Crystal & Symmetry & System & Theory & Result \\
\hline
CoCuP & F$\bar{4}$3m & on the lattice of CoCuAs & r²SCAN & mean distance to the nearest neighbour 2.375 Å; mean distance from the P site to its 8 nearest neighbours 2.375 Å \\
NiPd$_5$Si$_3$ & I$\bar{4}$m2 & -1.5% uniaxial strain along [100], other dimensions held & r²SCAN & mean distance to the nearest neighbour 2.396 Å; shortest distance from Si to its first shell of neighbours 2.356 Å; longest distance from Si to its first shell of neighbours 2.495 Å \\
Sr$_3$Pb$_5$O$_8$ & I4mm & on the lattice of Ba3Pb5O8 & r²SCAN & mean distance to the nearest neighbour 2.344 Å; mean distance from the Sr site to its 4 nearest neighbours 2.454 Å \\
delafossite cuprous aluminate & R$\bar{3}$m & +2% uniaxial strain along [0001], other dimensions held & HSE06 & mean distance to the nearest neighbour 1.905 Å; shortest distance from Cu to its first shell of neighbours 1.901 Å; longest distance from Cu to its first shell of neighbours 1.901 Å \\
RbNa$_5$As$_2$ & Immm & +1% biaxial strain in the (010) plane, other dimensions held & HSE06 & mean distance to the nearest neighbour 3.029 Å; shortest distance from Rb to its first shell of neighbours 3.826 Å; longest distance from Rb to its first shell of neighbours 3.887 Å \\
gallium antimonide & P2/m & on the lattice of GaBi & PBEsol & mean distance to the nearest neighbour 3.272 Å; mean distance from the Sb site to its 12 nearest neighbours 3.290 Å \\
BaTiP$_2$ & Cmcm & on the lattice of BaTiAs2 & r²SCAN & mean distance to the nearest neighbour 2.619 Å; mean distance from the P site to its first shell of neighbours 2.499 Å \\
LiMnSbO & Pmma & on the lattice of LiMnAsO & r²SCAN & mean distance to the nearest neighbour 2.018 Å; mean distance from the Sb site to its 15 nearest neighbours 3.013 Å \\
KMnBr$_6$ & R$\bar{3}$ & on the lattice of KReBr6 & r²SCAN & mean distance to the nearest neighbour 2.564 Å; mean distance from the Mn site to its 6 nearest neighbours 2.431 Å \\
CH8N4O4Se & P-1 & on the lattice of CH8N4O4S & r2SCAN+D3(BJ) & mean distance to the nearest neighbour 1.217 Å; mean distance from the Se site to its 4 nearest neighbours 1.648 Å \\
Fe$_9$Al$_2$Pt & P$\bar{3}$m1 & on the lattice of Fe9Al2In & PBEsol & mean distance to the nearest neighbour 2.566 Å; mean distance from the Pt site to its 12 nearest neighbours 2.597 Å \\
InAl$_2$Sb$_3$ & Imm2 & +1.5% shear strain between [010] and [100] & r²SCAN & mean distance to the nearest neighbour 2.697 Å; shortest distance from Sb to its first shell of neighbours 2.672 Å; longest distance from Sb to its first shell of neighbours 2.837 Å \\
Ge$_3$SeTe$_2$ & Pmmn & +2% biaxial strain in the (100) plane, other dimensions held & HSE06 & mean distance to the nearest neighbour 2.692 Å; shortest distance from Ge to its first shell of neighbours 2.487 Å; longest distance from Ge to its first shell of neighbours 3.346 Å \\
ZrVS$_3$Se & Pm & +1.5% uniaxial strain along [010], other dimensions held & rVV10 & mean distance to the nearest neighbour 2.472 Å; shortest distance from V to its first shell of neighbours 2.432 Å; longest distance from V to its first shell of neighbours 2.536 Å \\
AgCNS & C2/c & -1.5% biaxial strain in the (100) plane, other dimensions held & r²SCAN & mean distance to the nearest neighbour 1.525 Å; shortest distance from Ag to its first shell of neighbours 2.125 Å; longest distance from Ag to its first shell of neighbours 2.125 Å \\
FeBi$_2$ & I4/mcm & spins up-up-down-down & PBEsol & mean distance to the nearest neighbour 2.889 Å \\